DFT results

crystal & system & method & length of the shortest adsorbate-to-surface H-Cu bond [Å] \\
\hline
atomic H adsorbed on Cu(100), with half a layer of Cl in fourfold hollows (c(2×2)) & coverage 0.99 per nm² & r2SCAN+rVV10 & 1.81 \\